Computed values

HISS run on Ir2HfSc (110) in P4/mmm, slab thickness = 11.0 Å finished: work function φ = 4.41 eV